Computed values

Q: What does optB88-vdW on rev-vdW-DF2 geometries give for an ordered monolayer of the alcohol C18H38O (R-OH → RO* + H*, R = octadecyl, H* on a surface anion) on bare tetragonal SrTiO3(001), SrO-ended (3.3 molecules/nm², 1 per cell) (remark: this kind of calculation missed its lab check; such changes were mostly too negative)?
A: The change in work function after coating, taken as the vacuum-level step with band bending neglected is 1.20 eV.

Q: What does BEEF-vdW on rev-vdW-DF2 geometries give for an ordered monolayer of the carboxylic acid C13H26O2 (R-COOH → RCOO* + ½ H2, R = dodecyl) on bare Cu(110) (5.58 molecules per nm², 1 per cell) (remark: this kind of calculation missed its lab check; such changes were mostly too negative; a thicker slab binds a little more weakly)?
A: The ΔWF upon coating is 0.10 eV.

Task: estimate the BEEF-vdW on rev-vdW-DF2 geometries result for an ordered monolayer of the phosphonic acid C11H25O3P (R-PO(OH)2 → RPO3H* + ½ H2, R = undecyl) on bare Ir(111) surface (5.24 molecules/nm², 1 per cell) (remark: this kind of calculation missed its lab check; such changes were mostly too negative).
Answer: ΔWF upon coating -2.46 eV

Q: What does rev-vdW-DF2 give for an ordered monolayer of the sulfonic acid C6H6O3S (R-SO3H → RSO3* + ½ H2, R = phenyl) on bare Ta(110) surface (3.72 molecules/nm², 2 per cell) (remark: this kind of calculation missed its lab check; such changes were mostly too negative; a ring has leant over, and binds through its carbons)?
A: The ΔWF upon coating is -0.09 eV.

Task: estimate the r2SCAN+rVV10 on rev-vdW-DF2 geometries result for an ordered monolayer of the sulfonic acid C18H38O3S (R-SO3H → RSO3* + H*, R = octadecyl, H* on a surface anion) on clean GaN(10-10) surface (3.04 molecules/nm², 1 per cell) (remark: this kind of calculation missed its lab check; such changes were mostly too negative).
Answer: change in work function after coating, taken as the vacuum-level step with band bending neglected -0.38 eV

Q: What does r2SCAN+rVV10 on rev-vdW-DF2 geometries give for an ordered monolayer of the silanetriol C10H7F17O3Si (O-H* + R-Si(OH)3 → O-Si(OH)2R* + H2O, R = 1H,1H,2H,2H-perfluorodecyl) on OH-terminated 4H-SiC(0001), one OH per outermost Si atom (3.49 molecules/nm², 2 per cell) (remark: this kind of calculation missed its lab check; on the hexagonally stacked one of this polytype's two terraces; such changes were mostly too negative; the silanes aren't cross-linked; the uncoated slab has two close forms, which differ in work function)?
A: The change in work function after coating, taken as the vacuum-level step with band bending neglected is 0.94 eV.

Task: estimate the BEEF-vdW on rev-vdW-DF2 geometries result for an ordered monolayer of the alcohol C18H38O (R-OH → RO* + ½ H2, R = octadecyl) on bare Pt(111) (5 molecules per nm², 1 per cell) (remark: this kind of calculation missed its lab check; such changes were mostly too negative).
Answer: ΔWF upon coating -1.12 eV

Task: estimate the r2SCAN+rVV10 on rev-vdW-DF2 geometries result for an ordered monolayer of the thiol C18H38S (R-SH → RS* + ½ H2, R = octadecyl) on bare β-Mo<sub>2</sub>N-type tetragonal W<sub>2</sub>N(001) (5.46 molecules/nm², 1 per cell) (remark: this kind of calculation missed its lab check; such changes were mostly too negative).
Answer: ΔWF upon coating -0.78 eV

Q: What does r2SCAN+rVV10 on rev-vdW-DF2 geometries give for an ordered monolayer of the phosphonic acid C18H39O3P (R-PO(OH)2 → RPO3H* + ½ H2, R = octadecyl) on clean RuAl(110) surface (3.99 molecules/nm², 1 per cell) (remark: this kind of calculation missed its lab check; r2SCAN+rVV10's magnetism here may be an artefact; such changes were mostly too negative)?
A: The ΔWF upon coating is -1.23 eV.

Q: What does BEEF-vdW on rev-vdW-DF2 geometries give for an ordered monolayer of the amine C18H39N (R-NH2 → RNH2*, R = octadecyl) on bare Ag(111) surface (4.63 molecules/nm², 1 per cell) (remark: this kind of calculation missed its lab check; such changes were mostly too negative)?
A: The ΔWF upon coating is -2.34 eV.

Q: What does r2SCAN+rVV10 on rev-vdW-DF2 geometries give for an ordered monolayer of the carboxylic acid C12H24O2 (R-COOH → RCOO* + ½ H2, R = undecyl) on bare Ni(111) (5.5 molecules per nm², 2 per cell) (remark: this kind of calculation missed its lab check; such changes were mostly too negative)?
A: The ΔWF upon coating is -1.34 eV.

Task: estimate the optB88-vdW on rev-vdW-DF2 geometries result for an ordered monolayer of the thiol C11H24OS (R-SH → RS* + H*, R = 11-hydroxyundecyl, H* on a surface anion) on adsorbate-free rutile-type TiO<sub>2</sub>(110) (3.49 molecules/nm², 2 per cell) (remark: this kind of calculation missed its lab check; sensitive to the slab's thickness; such changes were mostly too negative; protons moved, so the layer isn't quite the equation's product).
Answer: change in work function after coating, taken as the vacuum-level step with band bending neglected -1.36 eV

Q: What does r2SCAN+rVV10 on rev-vdW-DF2 geometries give for an ordered monolayer of the alcohol C18H38O (R-OH → RO* + H*, R = octadecyl, H* on a surface anion) on bare β-Ga2O3(010) (1.46 molecules per nm², 1 per cell) (remark: this kind of calculation missed its lab check; such changes were mostly too negative; includes a rearrangement of the surface)?
A: The change in work function after coating, taken as the vacuum-level step with band bending neglected is -0.10 eV.